crystal & case & functional & remark & result \\
\hline
amorphous oxide of In and Ga in the atomic ratio 1:5 & O atom (bonded to 2 In and 1 Ga; 3.80 Å from the defect) at an O vacancy with one H 4.1 Å away (charge +1; as H on metal; the missing O was bonded to 3 Ga; the metals nearest to the vacant site are Ga at 2.2 Å, Ga at 2.6 Å, Ga at 2.9 Å, Ga at 3.1 Å and Ga at 3.1 Å) & LAK on r2SCAN geometries & such values missed their lab check; a learned potential made the glass & ¹⁷O C_Q 4.22 MHz \\
amorphous In-Zn oxide (In:Zn = 2:1) & O atom (bonded to 4 In; 2.56 Å from the defect) at an O vacancy holding two H (charge +2; as one H on metal and a hydroxyl; the missing O was bonded to 4 In; nearest metals In at 1.9 Å, In at 2.0 Å, In at 2.4 Å, In at 2.6 Å and In at 3.3 Å) & LAK on r2SCAN geometries & such values missed their lab check; a learned potential made the glass; includes a lasting rearrangement of the glass & ¹⁷O C_Q 1.73 MHz \\
amorphous oxide of In and Zn in the atomic ratio 5:1 & O atom (of a hydroxyl; neighbours In at 2.05 Å (which has 4 O), In at 2.18 Å (6 O); H at 0.978 Å; 0.98 Å from the defect) at interstitial H (charge -1; as a hydroxyl; nearest metals In at 2.7 Å, In at 2.7 Å, In at 2.9 Å, In at 3.3 Å and In at 3.3 Å) & HSE06 on r2SCAN geometries & such values missed their lab check; a learned potential made the glass; metals trap two of the electrons, and in HSE06 such forms are almost never as stable as charge +1; includes a lasting rearrangement of the glass; the sign means little, as η is near 1 & ¹⁷O C_Q 6.99 MHz; electric-field-gradient (EFG) asymmetry η 0.97 \\
Ga$_{2}$O$_{3}$ in the amorphous state & O atom (bonded to 3 Ga; to 4 Ga without the defect; 2.35 Å from the defect) at interstitial H (charge -1; as H on metal; nearest metals Ga at 1.5 Å, Ga at 2.2 Å, Ga at 2.7 Å, Ga at 2.8 Å and Ga at 2.9 Å) & LAK on r2SCAN geometries & such values missed their lab check; a learned potential made the glass; usually not the lowest form at this charge & ¹⁷O C_Q 3.38 MHz \\
amorphous In-Ga-Zn oxide (In:Ga:Zn = 1:4:1) & O atom (bonded to 1 In and 3 Ga at 1.93 to 2.19 Å), defect-free, quenched sample 5 & HSE06 on r2SCAN geometries & such values missed their lab check; a learned potential made the glass & ¹⁷O C_Q 1.67 MHz \\
amorphous In-Ga-Zn oxide (In:Ga:Zn = 4:1:1) & O atom (bonded to 2 In and 2 Ga; 2.88 Å from the defect) at an O vacancy (charge +2; the missing O was bonded to 2 In and 1 Ga; nearest metals In at 2.5 Å, Ga at 2.6 Å, In at 2.6 Å, In at 3.2 Å and In at 3.5 Å) & DFT (r2SCAN) & such values missed their lab check; a learned potential made the glass & ¹⁷O C_Q -2.43 MHz; electric-field-gradient (EFG) asymmetry η 0.14 \\
amorphous In-Ga-Zn-O (In:Ga:Zn = 2:1:3) & O atom (bonded to 3 In and 1 Zn; 2.75 Å from the defect) at interstitial H (charge -1; as H on metal; nearest metals In at 1.9 Å, In at 2.0 Å, In at 3.0 Å, Zn at 3.5 Å and Zn at 3.6 Å) & HSE06 on r2SCAN geometries & such values missed their lab check; a learned potential made the glass; usually not the lowest form at this charge; includes a lasting rearrangement of the glass; the sign means little, as η is near 1 & ¹⁷O C_Q -4.74 MHz \\
amorphous In-Ga-Zn oxide (In:Ga:Zn = 1:3:6) & O atom (bonded to 1 In and 3 Zn; 3.39 Å from the defect) at an O vacancy holding one H (charge +1; as H on metal; the missing O was bonded to 1 Ga and 3 Zn; nearest metals Ga at 1.7 Å, Zn at 2.0 Å, Zn at 2.1 Å, Zn at 2.6 Å and Zn at 3.4 Å) & LAK on r2SCAN geometries & such values missed their lab check; a learned potential made the glass & ¹⁷O C_Q 0.84 MHz \\